Zn$_{4}$TeSe$_{3}$ in No. 215 was studied in r²SCAN, where its calculated energy band gap equals 1.57 eV. Within LAK, InAlSb$_{2}$ in No. 160 (at a pressure of 2 GPa) is found to have a calculated energy band gap of 1.13 eV.